First-principles data

Within r2SCAN molecular dynamics, the O primary knock-on atom (PKA) in HfO2 (hafnium oxide) (monoclinic baddeleyite, a < b < c, β = 99°, PKA coordinated by 3 Hf, 192-atom supercell at 0 K, recoil direction about 3° from [010] and 40° from the direction to a bonded neighbor, impact parameter 1.2 Å to the O atom 2.5 Å ahead, single trajectory at a PKA energy of 22.6 eV) is found to have a kinetic energy of the struck atom (at 2.73 fs) of 20.84 eV, a kinetic energy of the struck atom (at 4.1 fs) of 18.67 eV, a kinetic energy of the struck atom (at 5.5 fs) of 16.26 eV, a kinetic energy of the struck atom (at 8.56 fs) of 14.33 eV, a kinetic energy of the struck atom (at 12.8 fs) of 13.22 eV and a kinetic energy of the struck atom (at 19.09 fs) of 9.65 eV.
A recoiling F atom in AlF3 (α-AlF3 structure, bonded to 2 Al, 176-atom cell at 0 K, kicked about 3° off [-1010], 78° from pointing at a bonded neighbour, on a line that passes 0.2 Å from the F atom 3.4 Å ahead, one trajectory after a recoil of 20.6 eV) was studied in r2SCAN molecular dynamics, where its kinetic energy of the struck atom (at 29.85 fs) equals 0.40 eV, its kinetic energy of the struck atom (at 44.76 fs) equals 0.08 eV, its kinetic energy of the struck atom (at 67.89 fs) equals 1.06 eV, its kinetic energy of the struck atom (at 103.04 fs) equals 0.40 eV, its kinetic energy of the struck atom (at 152.35 fs) equals 0.12 eV and its kinetic energy of the struck atom (at 226.94 fs) equals 0.07 eV.
The Al primary knock-on atom (PKA) in AlAs (aluminum arsenide) (F-43m) (single 24.8 eV recoil event, 4 As nearest neighbours, 144-atom supercell at 0 K, initial velocity ~3° from [100] and 53° from the vector to one of those neighbours, aimed to miss the As atom 4.3 Å ahead by 1.8 Å) was studied in r2SCAN molecular dynamics, where its kinetic energy of the struck atom (at 3.39 fs) equals 23.84 eV, its kinetic energy of the struck atom (at 5.13 fs) equals 22.77 eV, its kinetic energy of the struck atom (at 7.81 fs) equals 20.94 eV, its kinetic energy of the struck atom (at 10.6 fs) equals 19.53 eV, its kinetic energy of the struck atom (at 16.37 fs) equals 19.11 eV and its kinetic energy of the struck atom (at 24.07 fs) equals 18.35 eV.
A recoiling Te atom in Sb2Te3 (tetradymite structure, bonded to 3 Sb, 140-atom cell at 0 K, at r2SCAN+rVV10's lattice, kicked about 3° off [0001], 53° from pointing at a bonded neighbour, on a line that passes 2.3 Å from the Te atom 3.8 Å ahead, one trajectory after a recoil of 11.9 eV) was studied in r2SCAN molecular dynamics, where its kinetic energy of the struck atom (at 884.1 fs) equals 0.26 eV and its kinetic energy of the struck atom (at 1319.1 fs) equals 0.02 eV.